DFT results

Q: What does r2SCAN molecular dynamics give for one impact of a neutral 6.8 eV Xe atom on clean (111) surface of platinum (45° off-normal incidence, aimed along a line 1.63 Å from one top-layer Pt atom and 1.95 Å from another, substrate temperature 0 K) (remark: one trajectory, not a mean)?
A: The maximum depth d_max of Xe below the topmost host atom (negative above it) is -1.75 Å, the projectile–Pt distance of closest approach is 2.30 Å and the maximum recoil energy E_r,max of Pt slab atoms is 0.77 eV.